First-principles data

khatyrkite (Al2Cu), +2% equibiaxial strain in (001) by EAM (force field) → elastic strain energy 7.530 meV atom⁻¹, direction-averaged in-plane stress σip (positive for tension) 3.896 GPa
BaTiO2S in #25, -0.8% equibiaxial strain in (010) by MACE-MPA-0+D3(BJ) (machine-learned potential) → elastic strain energy 1.272 meV atom⁻¹, direction-averaged in-plane stress σip (positive for tension) -1.482 GPa
HfZr2NbO8 in #115, uniaxial [100] strain of +3% by PBEsol → elastic strain energy 7.466 meV atom⁻¹, applied uniaxial stress (σ > 0 for tension) 7.562 GPa
ordered In0.5Ga0.25Al0.25N in #6, uniaxial [001] strain of +2% by GFN1-xTB (tight binding) → elastic strain energy 1.846 meV atom⁻¹, applied uniaxial stress (σ > 0 for tension) 1.984 GPa
ZrMoGeSi3 in Amm2, -1.5% uniaxial strain along [100] by PET-OMAD-S (machine-learned potential) → elastic strain energy 2.548 meV atom⁻¹, applied uniaxial stress (σ > 0 for tension) -3.629 GPa
Sr2TiSnO6 in I4/m, -2.4% biaxial strain in the (001) plane by MACE-MPA-0 (machine-learned potential) → elastic strain energy 13.33 meV atom⁻¹, direction-averaged in-plane stress σip (positive for tension) -7.108 GPa
ordered Zr0.5Ti0.5NI in #25, uniaxial [100] strain of -0.8% by optB88-vdW → elastic strain energy 0.700 meV atom⁻¹, applied uniaxial stress (σ > 0 for tension) -1.200 GPa
ordered Zr0.5Ti0.5Te2, freestanding sheet, in-plane εxx = εyy = -1.5% by PET-OMat-S (machine-learned potential) → elastic strain energy 3.323 meV atom⁻¹, mean normal membrane stress (tension positive) -0.842 N/m
RhAl5 in #38, +3% strain along the [010] axis, no transverse cell relaxation by MACE-MPA-0 (machine-learned potential) → elastic strain energy 5.345 meV atom⁻¹, applied uniaxial stress (σ > 0 for tension) 3.510 GPa
rutile VO2 in P42/mnm, +2.4% biaxial strain in the (001) plane, other dimensions held by PBEsol (remark: doubtful) → elastic strain energy 17.34 meV atom⁻¹
ordered W0.5Mo0.5O3, freestanding sheet, ε = +2.4% along the shortest lattice translation, zero transverse strain by PBE → elastic strain energy 5.110 meV atom⁻¹, uniaxial stress (tension positive) 4.143 N/m
ordered In0.75Ga0.25N in #6, -0.75% equibiaxial strain in (001) by GFN1-xTB (tight binding) → elastic strain energy 0.911 meV atom⁻¹, direction-averaged in-plane stress σip (positive for tension) -1.046 GPa
silver selenide (Ag2Se) in #19, -1.5% equibiaxial strain in (001) by r2SCAN → elastic strain energy 1.439 meV atom⁻¹, direction-averaged in-plane stress σip (positive for tension) -0.762 GPa
platinum diselenide (PtSe2), freestanding sheet, in-plane εxx = εyy = +1.2% by PBE → elastic strain energy 3.233 meV atom⁻¹, mean normal membrane stress (tension positive) 1.067 N/m
InGaP2 in Pmn21, -1.5% biaxial strain in the (001) plane by r2SCAN → elastic strain energy 3.885 meV atom⁻¹, direction-averaged in-plane stress σip (positive for tension) -1.853 GPa
LaYSc2O6 in P-3m1, +1.5% biaxial strain in the (0001) plane by PET-OMat-S (machine-learned potential) → elastic strain energy 4.412 meV atom⁻¹, direction-averaged in-plane stress σip (positive for tension) 3.163 GPa
magnesium silicon nitride (MgSiN2) in #160, +3% equibiaxial strain in (0001) by SevenNet-0 (machine-learned potential) → elastic strain energy 20.25 meV atom⁻¹, direction-averaged in-plane stress σip (positive for tension) 9.350 GPa
2H-silver, +1% strain along the [0001] axis, no transverse cell relaxation by EAM (force field) → elastic strain energy 0.943 meV atom⁻¹, applied uniaxial stress (σ > 0 for tension) 1.734 GPa
ordered Mg0.5Cd0.5ScV in #65, +2.4% equibiaxial strain in (001), other strain components zero by MACE-MPA-0 (machine-learned potential) → elastic strain energy 8.547 meV atom⁻¹, direction-averaged in-plane stress σip (positive for tension) 2.654 GPa
GeSi2N4 in Pm, +2% biaxial strain in the (001) plane by PET-MAD-S 1.6 (machine-learned potential) → elastic strain energy 11.65 meV atom⁻¹, direction-averaged in-plane stress σip (positive for tension) 8.240 GPa
vanadium(V) oxide (V2O5), freestanding sheet, uniaxial ε = -1.5% along the shortest lattice translation by PET-OMAD-S (machine-learned potential) → elastic strain energy 1.371 meV atom⁻¹, uniaxial stress (tension positive) -0.994 N/m
ordered In0.6Ga0.4P0.6As0.4 in #44, +1% equibiaxial strain in (001) by PBEsol → elastic strain energy 1.356 meV atom⁻¹, direction-averaged in-plane stress σip (positive for tension) 0.929 GPa
Pb3S2Se in #164, -2% equibiaxial strain in (0001) by PBEsol → elastic strain energy 5.508 meV atom⁻¹, direction-averaged in-plane stress σip (positive for tension) -1.644 GPa
ordered ZrGe0.5Si0.5O4 in #82, +1.6% strain along the [100] axis, no transverse cell relaxation by PBE → elastic strain energy 2.868 meV atom⁻¹, applied uniaxial stress (σ > 0 for tension) 5.975 GPa